Calculated properties

Sr3AsN (Imma) by r2SCAN+rVV10 -> mean Bader charge (Sr) 1.37 e, mean Bader charge (As) -2.07 e, mean Bader charge (N) -2.04 e
TiCoNiGa (F-43m) by DFT-r2SCAN -> elastic constant (C11) 259 GPa, elastic constant (C12) 140 GPa, elastic constant (C44) 136 GPa
Sr3Cu4Ga4 (I-43m) by DFT-r2SCAN -> states at the Fermi level per eV per atom of its element (Sr 4d) 0.66, states at the Fermi level per eV per atom of its element (Cu 3d) 0.18, states at the Fermi level per eV per atom of its element (Ga 4s) 0.027, states at the Fermi level per eV per atom of its element (Ga 4p) 0.74
Ce4Pd10In21 (C2/m) by DFT-r2SCAN -> magnetisation 0.033 T, spin polarisation at Fermi level 5 %
NaHgRhF6 (P-31c) by r2SCAN + spin-orbit coupling -> valence spin splitting 0.00 meV, valence spin splitting coefficient α 0.00 eV Å, conduction spin splitting 0.00 meV, conduction spin splitting coefficient α 0.00 eV Å
W2MoNiB3 (Cmcm) by DFT-r2SCAN -> electrons per atom (filled shells, B 2p) 2.6, band centre from the Fermi level (filled shells, B 2p) -5.49 eV
AcGaIrO6 (P312) by r2SCAN shifted to the HSE06 gap -> calculated onset above band gap 0.15 eV, onset of direct absorption at 10 per μm 2.30 eV, direct absorption at 589 nm 3.6 per μm, efficiency of an ideal solar cell 0.5 μm thick by direct absorption 22.7 %
Ca2TaVO6 (P-1) by r2SCAN+U -> elastic constant (C45) -2.5 GPa, elastic constant (C46) -1.0 GPa, elastic constant (C56) -2.1 GPa